Computed values

sulvanite-type NbCu3Se4
functional: the Bethe-Salpeter equation (on r²SCAN's bands)
BSE binding energy of the lowest singlet exciton: 0.367 eV
exciton singlet–triplet splitting: 137.6 meV

BeAl2O4 in P63mc
functional: the Bethe-Salpeter equation (on r²SCAN's bands)
BSE binding energy of the lowest singlet exciton: 0.587 eV
energy of the first bright exciton relative to the lowest singlet exciton: 0.000 meV
energy difference ΔE between the first non-dark singlet state and the lowest singlet state: 0.000 meV
total oscillator strength per unit volume of the lowest-energy bright exciton: 5.03 per nm³
oscillator strength f of the lowest-energy bright exciton, maximized over light polarization: 7.5 per nm³
exciton singlet–triplet splitting: 84.5 meV

K2NiF4-type MgK2F4, gap: HSE06
functional: the Bethe-Salpeter equation (on r²SCAN's bands)
BSE binding energy of the lowest singlet exciton: 1.923 eV
energy of the first bright exciton relative to the lowest singlet exciton: 0.000 meV
total oscillator strength per unit volume of the lowest-energy bright exciton: 4.73 per nm³
oscillator strength f of the lowest-energy bright exciton, maximized over light polarization: 7.1 per nm³
exciton singlet–triplet splitting: 247.3 meV

AgCs2F5 in C2/m, gap: HSE06
functional: the Bethe-Salpeter equation (on r²SCAN's bands)
BSE binding energy of the lowest singlet exciton: 2.688 eV
energy of the first bright exciton relative to the lowest singlet exciton: 1537 meV
total oscillator strength per unit volume of the lowest-energy bright exciton: 0.14 per nm³
oscillator strength f of the lowest-energy bright exciton, maximized over light polarization: 0.4 per nm³
exciton singlet–triplet splitting: 441.9 meV

Lu2O2IBr in Pmma
functional: the Bethe-Salpeter equation (on r²SCAN's bands)
BSE binding energy of the lowest singlet exciton: 0.543 eV
energy of the first bright exciton relative to the lowest singlet exciton: 13 meV
energy difference ΔE between the first non-dark singlet state and the lowest singlet state: 0.000 meV
total oscillator strength per unit volume of the lowest-energy bright exciton: 0.19 per nm³
oscillator strength f of the lowest-energy bright exciton, maximized over light polarization: 0.6 per nm³
exciton singlet–triplet splitting: 213.5 meV

Be3S2O8Cl2 in I-4
functional: the Bethe-Salpeter equation (on r²SCAN's bands)
BSE binding energy of the lowest singlet exciton: 1.106 eV
energy of the first bright exciton relative to the lowest singlet exciton: 12 meV
energy difference ΔE between the first non-dark singlet state and the lowest singlet state: 12 meV
total oscillator strength per unit volume of the lowest-energy bright exciton: 0.15 per nm³
oscillator strength f of the lowest-energy bright exciton, maximized over light polarization: 0.2 per nm³
exciton singlet–triplet splitting: 405.9 meV

vacancy-ordered double perovskite HfCs2Br6 in Fm-3m, gap: HSE06
functional: the Bethe-Salpeter equation (on r²SCAN's bands)
BSE binding energy of the lowest singlet exciton: 1.445 eV
energy of the first bright exciton relative to the lowest singlet exciton: 356 meV
total oscillator strength per unit volume of the lowest-energy bright exciton: 1.97 per nm³
oscillator strength f of the lowest-energy bright exciton, maximized over light polarization: 2.0 per nm³
exciton singlet–triplet splitting: 188.6 meV

BiAgCs2F6 in Fm-3m, gap: HSE06
functional: the Bethe-Salpeter equation (on r²SCAN's bands)
BSE binding energy of the lowest singlet exciton: 2.238 eV
energy of the first bright exciton relative to the lowest singlet exciton: 1292 meV
total oscillator strength per unit volume of the lowest-energy bright exciton: 5.03 per nm³
oscillator strength f of the lowest-energy bright exciton, maximized over light polarization: 5.0 per nm³
exciton singlet–triplet splitting: 410.4 meV

AlKSi3O8 in Cm
functional: the Bethe-Salpeter equation (on r²SCAN's bands)
BSE binding energy of the lowest singlet exciton: 1.141 eV
energy of the first bright exciton relative to the lowest singlet exciton: 410 meV
energy difference ΔE between the first non-dark singlet state and the lowest singlet state: 34 meV
total oscillator strength per unit volume of the lowest-energy bright exciton: 0.12 per nm³
oscillator strength f of the lowest-energy bright exciton, maximized over light polarization: 0.4 per nm³
exciton singlet–triplet splitting: 115.0 meV

ThPbF6 in P-6
functional: the Bethe-Salpeter equation (on r²SCAN's bands)
BSE binding energy of the lowest singlet exciton: 1.454 eV
energy of the first bright exciton relative to the lowest singlet exciton: 0.000 meV
total oscillator strength per unit volume of the lowest-energy bright exciton: 0.63 per nm³
oscillator strength f of the lowest-energy bright exciton, maximized over light polarization: 0.9 per nm³
exciton singlet–triplet splitting: 568.5 meV

BeBa2Li2Si5O14 in C2, gap: G0W0
functional: the Bethe-Salpeter equation (on r²SCAN's bands)
BSE binding energy of the lowest singlet exciton: 0.829 eV
total oscillator strength per unit volume of the lowest-energy bright exciton: 0.32 per nm³
oscillator strength f of the lowest-energy bright exciton, maximized over light polarization: 1.0 per nm³
exciton singlet–triplet splitting: 131.1 meV

NbTaK2O6 in R3m
functional: the Bethe-Salpeter equation (on r²SCAN's bands)
BSE binding energy of the lowest singlet exciton: 0.465 eV
energy difference ΔE between the first non-dark singlet state and the lowest singlet state: 55 meV
exciton singlet–triplet splitting: 81.2 meV

NaSbF6 in R-3
functional: the Bethe-Salpeter equation (on r²SCAN's bands)
BSE binding energy of the lowest singlet exciton: 3.735 eV
energy of the first bright exciton relative to the lowest singlet exciton: 922 meV
total oscillator strength per unit volume of the lowest-energy bright exciton: 0.92 per nm³
oscillator strength f of the lowest-energy bright exciton, maximized over light polarization: 2.7 per nm³
exciton singlet–triplet splitting: 391.1 meV

TaGaSr2O6 in R-3, gap: HSE06
functional: the Bethe-Salpeter equation (on r²SCAN's bands)
BSE binding energy of the lowest singlet exciton: 1.038 eV
energy of the first bright exciton relative to the lowest singlet exciton: 566 meV
total oscillator strength per unit volume of the lowest-energy bright exciton: 0.98 per nm³
oscillator strength f of the lowest-energy bright exciton, maximized over light polarization: 2.9 per nm³
exciton singlet–triplet splitting: 247.9 meV

LiPF6 in R-3
functional: the Bethe-Salpeter equation (on r²SCAN's bands)
BSE binding energy of the lowest singlet exciton: 3.053 eV
energy of the first bright exciton relative to the lowest singlet exciton: 904 meV
total oscillator strength per unit volume of the lowest-energy bright exciton: 0.25 per nm³
oscillator strength f of the lowest-energy bright exciton, maximized over light polarization: 0.4 per nm³
exciton singlet–triplet splitting: 515.2 meV

Sr2Ba2As2Te in R-3m
functional: the Bethe-Salpeter equation (on r²SCAN's bands)
BSE binding energy of the lowest singlet exciton: 0.210 eV
energy of the first bright exciton relative to the lowest singlet exciton: 22 meV
energy difference ΔE between the first non-dark singlet state and the lowest singlet state: 22 meV
total oscillator strength per unit volume of the lowest-energy bright exciton: 0.42 per nm³
oscillator strength f of the lowest-energy bright exciton, maximized over light polarization: 0.6 per nm³
exciton singlet–triplet splitting: 19.4 meV

LiNaS in P4/nmm
functional: the Bethe-Salpeter equation (on r²SCAN's bands)
BSE binding energy of the lowest singlet exciton: 0.365 eV
energy of the first bright exciton relative to the lowest singlet exciton: 0.000 meV
total oscillator strength per unit volume of the lowest-energy bright exciton: 3.19 per nm³
oscillator strength f of the lowest-energy bright exciton, maximized over light polarization: 4.8 per nm³
exciton singlet–triplet splitting: 55.5 meV

SrSiF6 in Fm-3m, gap: HSE06
functional: the Bethe-Salpeter equation (on r²SCAN's bands)
BSE binding energy of the lowest singlet exciton: 2.104 eV
energy of the first bright exciton relative to the lowest singlet exciton: 826 meV
total oscillator strength per unit volume of the lowest-energy bright exciton: 7.75 per nm³
oscillator strength f of the lowest-energy bright exciton, maximized over light polarization: 7.8 per nm³
exciton singlet–triplet splitting: 201.7 meV

LuCsO2 in P6_3/mmc, gap: HSE06
functional: the Bethe-Salpeter equation (on r²SCAN's bands)
BSE binding energy of the lowest singlet exciton: 0.362 eV
energy of the first bright exciton relative to the lowest singlet exciton: 9 meV
total oscillator strength per unit volume of the lowest-energy bright exciton: 0.53 per nm³
oscillator strength f of the lowest-energy bright exciton, maximized over light polarization: 1.6 per nm³

YRb3Cl6 in P2_1/c
functional: the Bethe-Salpeter equation (on r²SCAN's bands)
BSE binding energy of the lowest singlet exciton: 2.286 eV
energy of the first bright exciton relative to the lowest singlet exciton: 358 meV
energy difference ΔE between the first non-dark singlet state and the lowest singlet state: 227 meV
exciton singlet–triplet splitting: 171.4 meV

SrBe2P2O8 in P-3, gap: HSE06
functional: the Bethe-Salpeter equation (on r²SCAN's bands)
BSE binding energy of the lowest singlet exciton: 1.160 eV
energy of the first bright exciton relative to the lowest singlet exciton: 0.000 meV
total oscillator strength per unit volume of the lowest-energy bright exciton: 0.20 per nm³
oscillator strength f of the lowest-energy bright exciton, maximized over light polarization: 0.3 per nm³
exciton singlet–triplet splitting: 169.9 meV

BeCO3 in Pma2, gap: G0W0
functional: the Bethe-Salpeter equation (on r²SCAN's bands)
BSE binding energy of the lowest singlet exciton: 3.472 eV
energy of the first bright exciton relative to the lowest singlet exciton: 1800 meV
total oscillator strength per unit volume of the lowest-energy bright exciton: 7.38 per nm³
oscillator strength f of the lowest-energy bright exciton, maximized over light polarization: 22.1 per nm³
exciton singlet–triplet splitting: 440.7 meV

double perovskite TaAlSr2O6 in Fm-3m
functional: the Bethe-Salpeter equation (on r²SCAN's bands)
BSE binding energy of the lowest singlet exciton: 0.893 eV
exciton singlet–triplet splitting: 220.0 meV

scheelite-type WPbO4 in I4_1/a
functional: the Bethe-Salpeter equation (on r²SCAN's bands)
BSE binding energy of the lowest singlet exciton: 0.612 eV
energy of the first bright exciton relative to the lowest singlet exciton: 0.000 meV
total oscillator strength per unit volume of the lowest-energy bright exciton: 5.72 per nm³
oscillator strength f of the lowest-energy bright exciton, maximized over light polarization: 8.6 per nm³
exciton singlet–triplet splitting: 172.8 meV